Calculated properties

Task: estimate the DFT (PBEsol) result for Sn3SiGe4 (Pm).
Answer: DOS within ~0.4 eV of E_F 0.105 states/eV per atom, highest zone-center phonon frequency of the computed cell 353.0 1/cm and formation energy referenced to the Pmna phases of SnGe and SiGe 28.25 meV/atom

Task: estimate the r2SCAN meta-GGA result for monoclinic ordered Hf0.5Zr0.5V5 (C2/m, monoclinic) (-1.6% biaxial strain in the (001) plane).
Answer: DOS within ~0.4 eV of E_F 1.564 states/eV per atom, strain energy 3.349 meV/atom and ⟨σ_∥⟩ (tension positive) -2.125 GPa